Computed values

With r2SCAN, we obtain for Sc3Ru3Ge2P (P-62m) a volume of 16 Å³/atom.
With r2SCAN, we obtain for HfMnAs2 (P-6m2) a volume of 19 Å³/atom.
Calculations on ordered Mg1.5Zn1.5Al4 (Immm) with r2SCAN yield a volume of 18 Å³/atom.
With r2SCAN+rVV10, we obtain for LuSeCl (Pmmn) a volume of 27 Å³/atom.
With r2SCAN+rVV10, we obtain for CsMnSb (P4/nmm) a volume of 33 Å³/atom.
Calculations on Sn4Sb3Te (Cmmm) with r2SCAN+rVV10 yield a volume of 29 Å³/atom.
With r2SCAN, we obtain for ZrIrAl (Pnma) a volume of 17 Å³/atom.
With r2SCAN, we obtain for NaLi4Ag3F12 (Im-3) a volume of 11 Å³/atom.